- NbTa2 in Fd-3m: HSE06 formation enthalpy 0.13 eV atom⁻¹
- orthorhombic AlInSc4N6 in Amm2, No. 38: r²SCAN formation enthalpy -1.59 eV atom⁻¹
- tetragonal Cu4Ni in I4/m, No. 87: r²SCAN formation enthalpy 0.02 eV atom⁻¹
- trigonal Cd2SrF6 in P-31m, No. 162: WC formation enthalpy -2.82 eV atom⁻¹
- tetragonal ZnCu2Br4 in I-42m, No. 121: vdW-DF-cx formation enthalpy -0.65 eV atom⁻¹
- TaW2VP4 in C2: MS-B86bl (remark: doubtful: it includes the strain energy of another functional's geometry) formation enthalpy -0.61 eV atom⁻¹
- Sr2Cu3Ge in R-3m: vdW-DF-cx (remark: doubtful: it includes the strain energy of another functional's geometry) formation enthalpy -0.14 eV atom⁻¹
- rhombohedral Mg4S5O3 in R3, No. 146: r²SCAN formation enthalpy -1.38 eV atom⁻¹
- monoclinic ThCdAg2Te4 in P2/m, No. 10: PBEsol formation enthalpy -0.43 eV atom⁻¹
- trigonal Ni2LaMgGe2 in P-3m1, No. 164: GAM formation enthalpy -0.42 eV atom⁻¹
- Cd3HgSTe3 in Pm: optB86b-vdW (remark: doubtful: it includes the strain energy of another functional's geometry) formation enthalpy -0.33 eV atom⁻¹
- tetragonal PdPt3Y4 in P4/mmm, No. 123: r2SCAN+SOC formation enthalpy -1.18 eV atom⁻¹
- hexagonal Hf4N2AsSb in P-6m2, No. 187: HSE06 formation enthalpy -1.20 eV atom⁻¹
- monoclinic Sn2Zn2SbP3 in C2, No. 5: optB88-vdW (remark: doubtful: it includes the strain energy of another functional's geometry) formation enthalpy -0.14 eV atom⁻¹
- triclinic Cd2Si3GeO10 in P-1, No. 2: r²SCAN formation enthalpy -2.35 eV atom⁻¹
- trigonal Zr2CN in P3m1, No. 156: PET-MAD-S 1.6 (machine-learned potential) formation enthalpy -1.57 eV atom⁻¹
- hexagonal AlRbSi in P63/mmc, No. 194: vdW-DF3-opt2 formation enthalpy -0.05 eV atom⁻¹
- rhombohedral SnHgCl6 in R-3, No. 148: HSE06 formation enthalpy -0.82 eV atom⁻¹
- monoclinic ZnSn2CdTe4 in C2/m, No. 12: PET-MAD-S 1.6 (machine-learned potential) formation enthalpy -0.30 eV atom⁻¹
- Sr3TaVO8 in R3m: TM formation enthalpy -2.98 eV atom⁻¹
- trigonal Re2SSeTe2 in P3m1, No. 156: r2SCAN+D3(BJ) formation enthalpy -0.02 eV atom⁻¹
- Ag4TiTe4 in I-42m: r²SCAN formation enthalpy -0.33 eV atom⁻¹
- tetragonal Ni2TiSi2 in P4/mbm, No. 127: r²SCAN formation enthalpy -0.50 eV atom⁻¹
- tetragonal TaVSi in P4/nmm, No. 129: TM formation enthalpy -0.27 eV atom⁻¹